Simulation summary

We ran ωB97X-D3(BJ) on the reactant complex of the gas-phase ligand exchange Cu(P(CH3)3)Cp + Al(CH3)3 → Cu(P(CH3)3)(CH3) + Al(CH3)2Cp (singlet) and found that its S_rel (298 K, 1 bar, separated reactants as zero) is -185.6 J/(mol K), its length of the extra copper-aluminum bond connecting the two reaction partners is 2.79 Å, its Mayer bond order (MBO) of the additional Cu–Al bond linking the reactants is 0.13 and its Hirshfeld fragment charge (first reactant) is 0.27 e. We ran HSE06 on the (Li_Al–Hf_Al) defect complex in wurtzite AlN (No. 186) (charge 0, spin 1/2, about C1 symmetry, nucleus: N with 3 Al at 1.89 to 1.91 Å and 1 Li at 2.26 Å, with the most spin) and found that its ¹⁴N isotropic hyperfine coupling constant is 21.4 MHz, its axial part b of the ¹⁴N hyperfine interaction (A∥ = a_iso + 2b) is 36.1 MHz, its ¹⁴N nuclear quadrupole coupling constant is 5.69 MHz, its EFG asymmetry (Vxx − Vyy)/Vzz is 0.01, its Voronoi atomic spin population ρ is 0.777 electrons and its atomic s spin population ρs (PAW sphere) is 0.018 electrons. We ran LAK on r2SCAN geometries on an O atom (bonded to 1 Ga and 2 Zn; to 1 Ga and 3 Zn without the defect; 2.51 Å from the defect) at an O vacancy (charge +2; the missing O was bonded to 1 In, 1 Ga and 1 Zn; nearest metals Zn at 2.7 Å, Zn at 2.7 Å, Ga at 2.8 Å, In at 3.1 Å and Ga at 3.6 Å) in amorphous In-Ga-Zn-O (In:Ga:Zn = 2:1:2) (remark: such values missed their lab check; a learned potential made the glass; includes a lasting rearrangement of the glass; the sign means little, as η is near 1) and found that its NQCC C_Q for ¹⁷O is 4.69 MHz. When the (N_i–Ge_Ga) defect complex in wurtzite GaN (No. 186) (charge +1, C1 but nearly Cs symmetry, local vibrational mode: the 3rd highest of 4, mostly of atoms other than the defect's N) is calculated with r2SCAN (remark: may lie within the host's longitudinal optical band), the harmonic ¹⁴N → ¹⁵N isotope shift for the defect N atom is -1.7 cm⁻¹ and the harmonic mode shift Δν on ¹⁵N labelling of one ¹⁴N site 1.34 Å away from the defect N is -19.3 cm⁻¹.